Simulation summary

RPBE predicts that an orthorhombic CrAlSb2(011) slab [Imm2, #44] has an adsorption energy of atomic hydrogen at the GGA-RPBE level of -0.38 eV.